DFT results

4H-SiC (space group P63mc), F on C's site next to Ga on Si's site, 4H polytype, charge +1, spin 1/2, on the hexagonal site of Si and the quasi-cubic site of C, about C1 symmetry, nucleus: Si with 4 C at 1.84 to 1.90 Å, 3.14 Å from the atom with the most spin | r2SCAN on HSE06 geometries (remark: this charge is never the stable one; the isotropic part lacks core polarization) | Si-29 contact hyperfine constant: -80.7 MHz | b(²⁹Si) (A∥ = a + 2b): -1.19 MHz